Calculated properties

Mn1 Te6 V2 (C2/m) by r²SCAN+rVV10 => elastic constant (C44) 20.5 GPa, elastic constant (C55) 11.6 GPa, elastic constant (C66) 25.1 GPa, elastic constant (C15) 2.6 GPa, elastic constant (C25) 3.4 GPa, elastic constant (C35) 9.1 GPa
Nb1 Si2 Ti1 Y2 (P-4m2) by DFT-r2SCAN => states at the Fermi level 0.52 per eV per atom